Within revTPSS, rhombohedral Ru<sub>2</sub>NiCu (#166) is found to have a density of states N(E) averaged over approximately E<sub>F</sub> ± 0.2 eV of 1.256 states/eV per atom and an average electron speed at the Fermi level of 3.189 10⁵ m/s.
Within DFT-PBE, tetragonal TaMoC<sub>2</sub> (#123) (+1% [110] uniaxial strain) is found to have a density of states N(E) averaged over approximately E<sub>F</sub> ± 0.2 eV of 0.474 states/eV per atom, a strain energy per atom of 2.024 meV/atom and a uniaxial stress (tension positive) of 6.101 GPa.
MgCuO2 (Cmme) was studied in DFT-PBEsol, where its density of states N(E) averaged over approximately E<sub>F</sub> ± 0.2 eV equals 0.260 states/eV per atom and its ΔE (vs. P21/m phase) equals -68.68 meV/atom.
Within WC, cubic V<sub>2</sub>Ni (#225) is found to have a density of states N(E) averaged over approximately E<sub>F</sub> ± 0.2 eV of 1.925 states/eV per atom and an average electron speed at the Fermi level of 2.315 10⁵ m/s.
Au (I4/mmm) was studied in DFT-PBEsol, where its density of states N(E) averaged over approximately E<sub>F</sub> ± 0.2 eV equals 0.288 states/eV per atom and its average electron speed at the Fermi level equals 13.71 10⁵ m/s.
Within DFT-PBE, orthorhombic PtNiGe<sub>2</sub> (#26) (-2.4% (001) biaxial strain) is found to have a density of states N(E) averaged over approximately E<sub>F</sub> ± 0.2 eV of 0.280 states/eV per atom, a strain energy per atom of 9.408 meV/atom and an average in-plane normal stress (+ tensile, − compressive) of -4.025 GPa.
Within DFT (LDA), monoclinic CoRu<sub>3</sub>Si<sub>4</sub> (#6) is found to have a density of states N(E) averaged over approximately E<sub>F</sub> ± 0.2 eV of 0.661 states/eV per atom, a spin polarization ratio near the Fermi energy of 0.71 % and a maximum site-projected spin moment of 0.286 Bohr magnetons.
When unstrained Fe0.5Ni0.5 (alloy, Fm-3m) is measured, the ordered moment is 2.54 μB (single crystal, for Fe, 300 K, disordered, neutron scattering). Within DFT-PBEsol, L10 FeNi (P4/mmm) (+2% biaxial strain in the (001) plane) is found to have a density of states N(E) averaged over approximately E<sub>F</sub> ± 0.2 eV of 0.657 states/eV per atom, an average electron speed at the Fermi level of 4.448 10⁵ m/s, a spin polarization ratio near the Fermi energy of -47.99 %, a maximum site-projected spin moment of 2.608 Bohr magnetons and an average in-plane normal stress (+ tensile, − compressive) of 5.688 GPa.
BaCaRuO4 (I4mm) (-3% biaxial strain in the (001) plane) was studied in DFT-PBE, where its density of states N(E) averaged over approximately E<sub>F</sub> ± 0.2 eV equals 0.422 states/eV per atom.
hexagonal Na<sub>2</sub>InBC<sub>2</sub> (#187) was studied in DFT-PBEsol, where its density of states N(E) averaged over approximately E<sub>F</sub> ± 0.2 eV equals 0.228 states/eV per atom.
monoclinic PtPdNi<sub>2</sub>Si<sub>4</sub> (#6) was studied in rev-vdW-DF2, where its density of states N(E) averaged over approximately E<sub>F</sub> ± 0.2 eV equals 0.254 states/eV per atom.
A15 Mo3Pt (Pm-3n) (+2% biaxial strain in the (111) plane) was studied in DFT-r2SCAN (remark: doubtful: the average over energy may be far from the value at the Fermi level itself, and can even change the other way), where its density of states N(E) averaged over approximately E<sub>F</sub> ± 0.2 eV equals 1.034 states/eV per atom.
HgAlO2 (R-3m) was studied in rVV10, where its density of states N(E) averaged over approximately E<sub>F</sub> ± 0.2 eV equals 0.374 states/eV per atom and its average electron speed at the Fermi level equals 3.589 10⁵ m/s.
trigonal Au<sub>2</sub>SrSnO<sub>4</sub> (#164) (biaxially strained by +3.6% in the (10-10) plane, cell otherwise fixed) was studied in DFT (LDA) (remark: doubtful: the average over energy may be far from the value at the Fermi level itself, and can even change the other way), where its density of states N(E) averaged over approximately E<sub>F</sub> ± 0.2 eV equals 0.739 states/eV per atom.
Within DFT-PBE, tetragonal Ta<sub>2</sub>N (#141) is found to have a density of states N(E) averaged over approximately E<sub>F</sub> ± 0.2 eV of 0.387 states/eV per atom.
Within DFT-PBE, rhombohedral CoIr (#166) (remark: not the ground state) is found to have a density of states N(E) averaged over approximately E<sub>F</sub> ± 0.2 eV of 1.348 states/eV per atom, an average electron speed at the Fermi level of 4.102 10⁵ m/s, a spin polarization ratio near the Fermi energy of -7.34 % and a maximum site-projected spin moment of 1.354 Bohr magnetons.